First-principles data

compound & symmetry & system & functional & remark & density of states within about 0.4 eV of the Fermi level [states/eV per atom] \\
\hline
La2Pt3InSi4 & P-4m2 & neutral Pt vacancy (5-fold site), 30-atom cell & HSE06 & - & 0.282 \\
Ca4Mg & I4/m & neutral Ca vacancy, 25-atom cell & r2SCAN & - & 1.048 \\
Ti5CuSb2 & C2/c & - & HSE06 & - & 0.695 \\
LuAuSi & P-6m2 & - & r2SCAN & doubtful & 0.242 \\